DFT results

According to ωB97M-V/SMD//B3LYP-D4, the first transition state for Al–Sb bond cleavage in AlCl2(H2O)-SbH2 (AlSb cluster model) by HCl in water (3 further explicit waters, etchant at 1 mol/L, its parts already together, direct path with no adduct; at this point: H transfer) has a Al-Sb Wiberg bond order (bond to the leaving group) of 0.79, an intrinsic atomic orbital charge on the central Al of 0.98 e and an intrinsic atomic orbital charge on the leaving Sb of 0.25 e.

According to ωB97M-V/SMD//B3LYP-D4, the first transition state for Al–Sb bond cleavage in AlCl2(H2O)-SbH2 (AlSb cluster model) by H3PO4 in water (3 further explicit waters, etchant at 1 mol/L, a path on which the metal first binds the new group; at this point: Al-O forms and H transfer) has a Al-Sb Wiberg bond order (bond to the leaving group) of 0.87, an intrinsic atomic orbital charge on the central Al of 0.91 e, an intrinsic atomic orbital charge on the leaving Sb of -0.05 e and a Al-O Wiberg bond order (forming bond) of 0.23.